DFT results

Task: estimate the HISS result for the oxygen vacancy after addition of 2 H in the near-interface region of Al2O3 (amorphous) on In2O3(001) (bixbyite) (0.0 Å from interface 1, on the bixbyite In2O3 side) (remark: one site in one model; shallow levels aren't counted; the passivant doesn't stay bonded at the defect; a nearby site is lower; a lower state of another sort isn't counted; its depth differs with its charge).
Answer: most stable charge state for EF at the bixbyite In2O3 VBM 4 e and ground-state defect charge q for εF at the conduction-band minimum of In2O3 (bixbyite) 2 e